Compound & Symmetry & Case & Theory & Remark & Result \\
\hline
TaPd & P4/nmm & +2% uniaxial strain along [100], other dimensions held & r²SCAN & - & average distance from each atom to its closest neighbor 2.716 angstrom; d_min(Ta–first shell) 2.716 angstrom; longest Ta bond length in the first coordination shell 3.357 angstrom \\
CoNi4 & No. 87 & +3% shear strain between [110] and [001] & GGA-PBEsol & - & average distance from each atom to its closest neighbor 2.409 angstrom; d_min(Co–first shell) 2.412 angstrom; longest Co bond length in the first coordination shell 2.478 angstrom \\
Hf4BO3 & No. 221 & on the lattice of Hf4BN3 & r²SCAN & - & average distance from each atom to its closest neighbor 2.291 angstrom; ⟨d⟩ from the O site to its 6 NNs 2.291 angstrom \\
Pb7SnS6Se2 & No. 10 & +3% biaxial strain in the (100) plane, other dimensions held & HSE & - & average distance from each atom to its closest neighbor 2.996 angstrom; d_min(Pb–first shell) 2.957 angstrom; longest Pb bond length in the first coordination shell 3.127 angstrom \\
ordered Ga0.625Al0.375Bi & No. 38 & on the lattice of Ga5Al3Sb8 & r²SCAN & - & average distance from each atom to its closest neighbor 2.663 angstrom; ⟨d⟩ from the Bi site to its 4 NNs 2.665 angstrom \\
Ca2PdAu3In2 & No. 156 & +2% biaxial strain in the (0001) plane, other dimensions held & r²SCAN & - & average distance from each atom to its closest neighbor 2.907 angstrom; d_min(Pd–first shell) 2.820 angstrom; longest Pd bond length in the first coordination shell 3.191 angstrom \\
Cd2Mg4S5Se & No. 156 & +3% shear strain between [11-20] and [0001] & HSE & - & average distance from each atom to its closest neighbor 2.484 angstrom; d_min(Se–first shell) 2.574 angstrom; longest Se bond length in the first coordination shell 2.605 angstrom \\
Y6As5S & No. 12 & +3% biaxial strain in the (001) plane, other dimensions held & r²SCAN & - & average distance from each atom to its closest neighbor 2.938 angstrom; d_min(Y–first shell) 2.927 angstrom; longest Y bond length in the first coordination shell 2.967 angstrom \\
In3GaSe4 & P3m1 & -2.4% uniaxial strain along [11-20], other dimensions held & r2SCAN+D3(BJ) & - & average distance from each atom to its closest neighbor 2.585 angstrom; d_min(Se–first shell) 2.499 angstrom; longest Se bond length in the first coordination shell 2.622 angstrom \\
Mo3Se4 & No. 166 & on the lattice of Bi3Se4 & r2SCAN+rVV10 & - & average distance from each atom to its closest neighbor 2.612 angstrom; ⟨d⟩ from the Mo site to its 6 NNs 2.641 angstrom \\
CsRbK2Sr4Bi4 & No. 107 & +1.6% biaxial strain in the (001) plane, other dimensions held & r²SCAN & - & average distance from each atom to its closest neighbor 3.496 angstrom; d_min(K–first shell) 3.666 angstrom; longest K bond length in the first coordination shell 3.666 angstrom \\
Mn4NiAl5 & No. 123 & +2% biaxial strain in the (100) plane, other dimensions held & r²SCAN & - & average distance from each atom to its closest neighbor 2.625 angstrom; d_min(Al–first shell) 2.497 angstrom; longest Al bond length in the first coordination shell 2.791 angstrom \\
AuCuFe2O4 & No. 187 & on the lattice of AgCuFe2O4 & r²SCAN & doubtful: a control may not isolate what it is meant to, or may not be quite as described & average distance from each atom to its closest neighbor 1.928 angstrom; ⟨d⟩ from the Au site to its 2 NNs 2.029 angstrom \\
Sc2VAsO8 & Amm2 & +2.25% biaxial strain in the (001) plane, other dimensions held & HSE & - & average distance from each atom to its closest neighbor 1.751 angstrom; d_min(O–first shell) 1.649 angstrom; longest O bond length in the first coordination shell 1.776 angstrom \\
Hf2CoNi3Si4 & No. 8 & +0.75% shear strain between [001] and [010] & r²SCAN & - & average distance from each atom to its closest neighbor 2.356 angstrom; d_min(Ni–first shell) 2.225 angstrom; longest Ni bond length in the first coordination shell 2.256 angstrom \\
MgPbP2 & I-42d & +2.4% uniaxial strain along [001], other dimensions held & HSE & - & average distance from each atom to its closest neighbor 2.580 angstrom; d_min(Pb–first shell) 2.619 angstrom; longest Pb bond length in the first coordination shell 2.619 angstrom \\
Sr2LaTaO6 & No. 12 & -3% biaxial strain in the (001) plane, other dimensions held & HSE & - & average distance from each atom to its closest neighbor 2.108 angstrom; d_min(La–first shell) 2.324 angstrom; longest La bond length in the first coordination shell 2.358 angstrom \\
CuAsSe & No. 11 & on the lattice of AgAsSe & r²SCAN & - & average distance from each atom to its closest neighbor 2.421 angstrom; ⟨d⟩ from the Cu site to its 8 NNs 2.741 angstrom \\
ScSb2 & No. 129 & on the lattice of USb2 & GGA-PBEsol & - & average distance from each atom to its closest neighbor 3.013 angstrom; ⟨d⟩ from the Sc site to its 9 NNs 3.121 angstrom \\
orthorhombic BeSiN2 & - & +1.5% biaxial strain in the (001) plane, other dimensions held & HSE & - & average distance from each atom to its closest neighbor 1.754 angstrom; d_min(Si–first shell) 1.747 angstrom; longest Si bond length in the first coordination shell 1.753 angstrom \\
Au6PNbS8 & No. 115 & on the lattice of Ag6PNbS8 & HSE & - & average distance from each atom to its closest neighbor 2.323 angstrom; average first-shell bond length around the Au site 2.737 angstrom \\
Fe7Co3PdNi3 & No. 99 & +1.8% shear strain between [001] and [100] & GGA-PBEsol & - & average distance from each atom to its closest neighbor 2.444 angstrom; d_min(Pd–first shell) 2.582 angstrom; longest Pd bond length in the first coordination shell 2.673 angstrom \\
Y4SbTe3S & No. 8 & on the lattice of Sc4SbTe3S & r²SCAN & - & average distance from each atom to its closest neighbor 2.833 angstrom; ⟨d⟩ from the Y site to its 6 NNs 2.904 angstrom \\
BaAl2ZrO6 & No. 155 & on the lattice of BaAl2TiO6 & HSE & - & average distance from each atom to its closest neighbor 1.984 angstrom; ⟨d⟩ from the Zr site to its 3 NNs 2.041 angstrom \\
TaNb3Co4P4 & No. 6 & +6.75% shear strain between [100] and [001] & r²SCAN & - & average distance from each atom to its closest neighbor 2.325 angstrom; d_min(Nb–first shell) 2.485 angstrom; longest Nb bond length in the first coordination shell 3.029 angstrom \\
MnCo & No. 123 & - & GGA-PBEsol & not the ground state; doubtful & average distance from each atom to its closest neighbor 2.413 angstrom; lattice constant c 3.468 angstrom \\
ZrCoGa5 & No. 123 & on the lattice of LuCoGa5 & GGA-PBEsol & - & average distance from each atom to its closest neighbor 2.564 angstrom; ⟨d⟩ from the Zr site to its 12 NNs 2.900 angstrom \\
alpha-cristobalite GeO2 & P41212 & +2.4% shear strain between [100] and [001] & HSE & - & average distance from each atom to its closest neighbor 1.735 angstrom; d_min(Ge–first shell) 1.732 angstrom; longest Ge bond length in the first coordination shell 1.741 angstrom \\
KMnCl3 & Pm-3m & -3% biaxial strain in the (111) plane, other dimensions held & HSE & - & average distance from each atom to its closest neighbor 2.667 angstrom; d_min(Cl–first shell) 2.470 angstrom; longest Cl bond length in the first coordination shell 2.470 angstrom \\
Hf3Ti2S5Se5 & No. 8 & -3% biaxial strain in the (010) plane, other dimensions held & r2SCAN+D3(BJ) & - & average distance from each atom to its closest neighbor 2.484 angstrom; d_min(Se–first shell) 2.469 angstrom; longest Se bond length in the first coordination shell 2.671 angstrom \\
Ta2VSnSe8 & No. 156 & -3% uniaxial strain along [11-20], other dimensions held & r2SCAN+rVV10 & - & average distance from each atom to its closest neighbor 2.582 angstrom; d_min(Sn–first shell) 2.629 angstrom; longest Sn bond length in the first coordination shell 2.645 angstrom \\
Sr3CaSe4 & Pm-3m & +1.12% shear strain between [110] and [001] & GGA-PBEsol & - & average distance from each atom to its closest neighbor 3.066 angstrom; d_min(Sr–first shell) 3.066 angstrom; longest Sr bond length in the first coordination shell 3.066 angstrom \\